Computed values

Formula	Space group	Case	Method	Result
WI4Br2	C2/m	-	HSE06+D3	theoretical band gap 0.32 eV
Mg2TiS4	Cmmm	-	r²SCAN with independent particles and r²SCAN's gap, where absorption reaches 1 per μm	photon energy at which absorption reaches 1 per μm 0.88 eV
Li₃Y(BO₃)₂	P2₁/c, monoclinic	-	r2SCAN	theoretical least direct gap 5.66 eV
Na2TlBiSe4	R-3m	-	r²SCAN, of the electrons alone	refractive index 3.040; birefringence 0.666
Li₂PbSiO₄	I-42m, tetragonal	-	r2SCAN	volume 11.5 Å³ per atom
Lu₂Zn₃P₄	P6₃/mmc, hexagonal	temperature: 300	Boltzmann equation in PET-MAD, on a structure that the potential relaxed and DFT didn't	share of the lattice thermal conductivity that is tunnelling between modes at 300 K by the Boltzmann equation in a learned potential 2 %; share of the heat-carrying phonons' scattering that is by four-phonon collisions at 300 K by the Boltzmann equation in a learned potential 11 %; free path beyond which half of the heat is carried at 300 K by the Boltzmann equation in a learned potential 45.1 nm
tantalum monocarbide	P6₃/mmc, hexagonal	-	r2SCAN	share of sunlight that a flat surface absorbs 42 %; plasmonic quality −ε1/ε2 at 800 nm 0.00; reflectance at 800 nm 57 %; transmittance of daylight through a film 10 nm thick 18 %; contrast of the reflectance between polarisations at 800 nm 2 points; ratio of the second-greatest to the greatest of the three principal plasma energies 1
LaZnPO	R-3m, rhombohedral	temperature: 300	Boltzmann equation in PET-MAD (on a structure that the potential relaxed and DFT didn't)	mean lattice thermal conductivity at 300 K by the Boltzmann equation in a learned potential 8.30 W/(m K); lattice thermal conductivity in its best direction at 300 K by the Boltzmann equation in a learned potential 9.80 W/(m K); lattice thermal conductivity in its worst direction at 300 K by the Boltzmann equation in a learned potential 5.30 W/(m K); ratio of the best direction's lattice thermal conductivity to the worst's at 300 K by the Boltzmann equation in a learned potential 1.85; mean lattice thermal conductivity with one isotope of each element at 300 K by the Boltzmann equation in a learned potential 8.50 W/(m K); mean width of the phonons, as a share of their frequency, at 300 K by the Boltzmann equation in a learned potential 2.3 %
CuHg₄Se₅	I-4m2, tetragonal	-	r²SCAN+rVV10	plasmonic quality −ε1/ε2 at 633 nm 0.00
GeTe2	I-42d	-	r²SCAN+rVV10	density 5.36 g/cm³; cohesive energy 3.04 eV/atom
YAg₃(CN)₆	R-3m, rhombohedral	-	r2SCAN	density 2.34 g/cm³; energy above competing phases 432 meV/atom; cohesive energy 5.34 eV/atom
Ca2TaON2	P-3m1	-	r²SCAN+rVV10	net magnetic moment 0.00 μB per atom
NaIn(SeO3)2	Pnma	-	HSE06	theoretical least direct gap 4.97 eV
RbIr₂As₂	I4/mmm, tetragonal	-	r²SCAN with the coupling to phonons	Sommerfeld coefficient γ in r2SCAN 3.88 mJ/(mol K²)
Li₂SrZrF₈	I-4, tetragonal	-	r2SCAN	theoretical least direct gap 6.99 eV
Y₂CuSi₃	Imm2, orthorhombic	-	phonons alone in PBEsol, at 300 K	mean free path of electrons at 300 K 8.7 nm